Within r²SCAN, an In atom (bonded to 4 O; to 5 O without the defect; 2.91 Å from the defect) at an O vacancy holding one H (charge +1; as H on metal; the missing O was bonded to 1 In, 1 Ga and 1 Zn; nearest metals Zn at 2.0 Å, Ga at 2.0 Å, In at 2.9 Å, Ga at 3.1 Å and Ga at 3.2 Å) in non-crystalline In–Ga–Zn oxide with [In]:[Ga]:[Zn] = 1:2:1 (remark: such values missed their lab check, which had only other elements; a learned potential made the glass; the sign means little, as η is near 1) is found to have a ¹¹⁵In NQCC (C_Q) of -184 MHz and a quadrupolar asymmetry of 0.99.